Crystal; Symmetry; Functional; Result
La₂CoCuSb₄ (lanthanum cobalt copper antimonide); P-4m2, #115; r2SCAN+rVV10; magnetic moment 0.24 μB per atom
HfNbN₂ (hafnium niobium nitride); P4/mmm, #123; PBE; "density of states within about 0.2 eV of the Fermi level 0.437 states/eV per atom; mean Fermi velocity 8.245 10⁵ m/s"